{"formula": "rhombohedral iron sesquioxide", "sg": "R-3c", "case": "Ti-on-Fe substitution, 1 of 16 replaced", "xc": "r²SCAN", "a-axis length [Å]": 4.976, "c lattice constant [Å]": 13.62, "doped-site bond distance d_avg, averaged over the 6 nearest neighbours [Å]": 1.981, "atomic volume change ΔΩ/Ω_0 [%]": 12.60}
{"formula": "tetragonal AlGaIn2P4", "sg": "I-42m", "case": "Zn-on-Al substitution, 1 of 4 replaced", "xc": "r²SCAN", "a-axis length [Å]": 5.646, "c lattice constant [Å]": 11.47, "doped-site bond distance d_avg, averaged over the 4 nearest neighbours [Å]": 2.381, "atomic volume change ΔΩ/Ω_0 [%]": -0.206}